Computed values

crystal & system & method & remark & result \\
\hline
rock-salt magnesium oxide & Ga_Mg center, charge 0, spin 1/2, about Oh symmetry & PBEsol on HSE06 geometries & this charge is never the stable one & net spin on all the Ga atoms 0.31 electrons; net spin on all the Mg atoms 0.17 electrons; net spin on all the O atoms 0.53 electrons \\
wurtzite gallium nitride & Sc_Ga–Va_Ga pair, charge -2, spin 1/2, about C1 symmetry & DD-PBE0 on HSE06 geometries & - & net spin on all the Ga atoms -0.01 electrons; net spin on all the N atoms 1.01 electrons; net spin on all the Sc atoms 0.00 electrons \\